Computed values

## Fe3O4 [I4_1/amd], element: Fe
PBEsol+U+V (U and V by linear response) results
fundamental gap from Hubbard-corrected PBEsol (PBEsol+U+V): 1.40 eV

## Tc2LaKO6 [Pmma], element: Tc
PBEsol+U+V (U and V by linear response) results
fundamental gap from Hubbard-corrected PBEsol (PBEsol+U+V): 2.80 eV

## BaMn3O4 [I-42m], element: Mn
PBEsol+U+V (U and V by linear response) results
fundamental gap from Hubbard-corrected PBEsol (PBEsol+U+V): 1.17 eV

## HfFe2Br10 [C2/m], element: Fe
PBEsol+U+V (U and V by linear response) results
fundamental gap from Hubbard-corrected PBEsol (PBEsol+U+V): 0.92 eV